At the r2SCAN+rVV10 level, TaBa2Se2S2 (space group I4/mmm, No. 139) shows a volume of 27.0 Å³ per atom.